Simulation summary

graphite (C) (P63/mmc), neutral C interstitial, 48-atom cell by rev-vdW-DF2 => largest displacement magnitude among host-lattice atoms 0.763 Å